DFT results

SiO$_{2}$(101) (α-cristobalite, 4.9 single silanols/nm²), band of the O-H stretch of hydrogen-bonded OH bonded to Hf and Si (one mode per cell) at the reacting site after the step O-HfCl3* + H2O2 → O-HfCl2(OOH)* + HCl (earlier: HfCl4 binds at O-H and loses Cl as HCl), lateral cell size 1.6 nm² | r²SCAN+rVV10 (remark: the product may have lower forms) | average length of the stretching bonds: 0.980 Å | interatomic force constant along the bond axis, from the Cartesian Hessian: 42.0 eV/Å² | H···O H-bond distance: 2.10 Å